A Si atom (in Cl5Si2; bonded to 3 Cl and Si) of reacted Si2Cl6 (split into Cl5FSi2 (with F from the slab, on Hf) and Cl (on Hf)) on HfO₂ (amorphous, 6.7 surface F per nm²) (coverage 0.84 per nm²) was studied in PBEsol ΔSCF on r2SCAN+rVV10 geometries (remark: its lab check passed, but had no case like this; one small patch, and a learned potential made the glass; the surface is metastable, as it has a lower form; other products may be lower), where its Si 2p3/2 BE (vs. E_vac of the adsorbate-free surface, one-point calibration to experiment) equals 108.89 eV.

A pair made of N substituting for O and As substituting for Ge in rutile GeO₂ (No. 136) (charge +1, spin 1/2, about Cs symmetry, nucleus: N with 1 As at 1.88 Å and 2 Ge at 1.93 to 1.97 Å, part of the defect and with the most spin) was studied in HSE, where its smallest-magnitude principal value of the ¹⁴N hyperfine tensor equals -6.72 MHz, its ¹⁴N A-tensor eigenvalue of intermediate magnitude equals -7.59 MHz, its largest-magnitude principal value of the ¹⁴N hyperfine tensor equals 120 MHz and its core spin-polarisation contribution to the ¹⁴N Fermi contact term equals -43.7 MHz.